DFT results

compound & symmetry & theory & result \\
\hline
Ag$_8$Mn$_7$PoF$_{48}$ & P1 & DFT-r2SCAN & density 4.69 g/cm³; energy above competing phases 11 meV/atom; cohesive energy 3.53 eV/atom \\
In$_{15}$GaS$_{16}$ & Pm & r2SCAN+rVV10 & density 5.08 g/cm³; energy above competing phases 8 meV/atom; cohesive energy 3.56 eV/atom \\
Mg$_{11}$BeSi$_{12}$As$_{24}$ & P1 & r2SCANh & density 3.65 g/cm³; energy above competing phases 12 meV/atom \\
Pt$_2$Zn & Pmma & DFT-PBEsol & density 17.54 g/cm³; energy above competing phases 31 meV/atom; states at Fermi level 0.58 per eV per atom \\